Simulation summary

Calculations on the (10-10) surface plane of CoAuCu4Sn6 in P-3m1 (film thickness 3.5 Å) with PBEsol (remark: doubtful) yield a maximum site-projected spin moment of 0.797 μ_B.
Calculations on La2NSeF in C2/m with PBEsol yield a G_Hill of 30.32 GPa, an E_VRH of 78.42 GPa, a Voigt-Reuss-Hill Poisson ratio ν_VRH of 0.293, a longitudinal sound velocity v_l (polycrystalline) of 4.142 km s⁻¹ and a speed of sound (shear waves, polycrystal) of 2.241 km s⁻¹.